Within r2SCAN+D3(BJ), In$_{2}$Mg$_{2}$S$_{2}$Se$_{3}$ (space group P$\bar{3}$m1) is found to have a hole mass (harmonic mean over directions) of 0.609 m_e.
ordered In$_{0.25}$Ga$_{0.5}$Al$_{0.25}$Sb (space group P$\bar{4}$2m) was studied in GW (G0W0@r2SCAN), where its theoretical band gap equals 0.8 eV.
ordered Zn$_{0.5}$Cd$_{0.25}$Hg$_{0.25}$S$_{0.75}$Se$_{0.25}$ (space group Amm2) ((100) plane strained biaxially by +1.5%) was studied in Stillinger-Weber (force field), where its volume equals 23 Å³ per atom.
NaBe4As3 (space group R-3m) was studied in PBEsol, where its formation energy equals -0.2 eV per atom.
Within PBEsol, HgCd4Se2Te3 (space group R3m) is found to have a lowest optical phonon at the zone centre (negative if imaginary) of 18.40 cm⁻¹.
ordered Sr$_{0.5}$Ca$_{0.5}$ScNO (space group Pm) was studied in MACE-MPA-0 (machine-learned potential), where its formation energy equals -2.2 eV per atom.
Nb2Se3Te (space group P-6m2) was studied in PBEsol (remark: doubtful: it includes the strain energy of another functional's geometry), where its formation energy equals -0.8 eV per atom.
Within SevenNet-l3i5 (machine-learned potential), magnesium hafnate (space group R$\bar{3}$) is found to have a volume of 12 Å³ per atom.